Task: estimate the hybrid DFT (HSE06) result for Br substituting for O (Br_O) in monoclinic hafnium(IV) oxide (#14) (most favourable atomic arrangement for each defect charge) (remark: not checked against measurements).
Answer: defect relaxation volume for q = 0 8.9 Å3

Task: estimate the DFT (r2SCAN) result for a Ga vacancy defect paired with Be substituting for Ga (Vac_Ga–Be_Ga) in gallium mononitride (GaN) (ground-state configuration along the migration path) (remark: the pair may not be bound; a rival form or path lies close; an unsure charge correction; not checked against measurements).
Answer: V_rel (q = -4, E_F = VBM) -1.3 Å3 and Ω_rel for q = -4 with E_F at the conduction-band minimum -24.1 Å3

Task: estimate the hybrid DFT (HSE06) result for a N interstitial defect (N_i) in alpha-aluminum(III) oxide (#167) (most favourable atomic arrangement for each defect charge) (remark: the same atoms are lower as another defect; a doubtful state; not checked against measurements).
Answer: V_rel (q = -3, E_F = VBM) 18.2 Å3, Ω_rel for q = -3 with E_F at the conduction-band minimum -6.5 Å3, change in formation energy per unit tensile biaxial strain in the (001) plane for charge state -3 with the Fermi level at the valence band maximum -766 meV/%, lowest slope of formation energy vs. tensile strain among defect orientations, uniaxial stress along [100], charge -3, Fermi level at the valence band maximum -294 meV/% and maximum strain derivative of the defect formation energy over orientations, uniaxial tension along [100], charge state -3, Fermi level at the VBM -240 meV/%

Task: estimate the hybrid DFT (HSE06) result for interstitial Ta in diamond cubic Si (Fd-3m) (in its lowest form at each charge).
Answer: V_rel (q = -1, E_F = VBM) 3.7 Å3, Ω_rel for q = -1 with E_F at the conduction-band minimum 6.6 Å3, change in formation energy per unit tensile biaxial strain in the (001) plane for charge state -1 with the Fermi level at the valence band maximum -29 meV/% and formation energy change per unit tensile strain under [110] uniaxial stress, q = -1, E_F at the valence band maximum -13 meV/%

Task: estimate the hybrid DFT (HSE06) result for Mg substituting for Si (Mg_Si) in 3C-carborundum (most favourable atomic arrangement for each defect charge) (remark: not checked against measurements).
Answer: V_rel (q = -2, E_F = VBM) 8.2 Å3, Ω_rel for q = -2 with E_F at the conduction-band minimum 9.0 Å3, change in formation energy per unit tensile biaxial strain in the (001) plane for charge state -2 with the Fermi level at the valence band maximum -157 meV/% and formation energy change per unit tensile strain under [110] uniaxial stress, q = -2, E_F at the valence band maximum -83 meV/%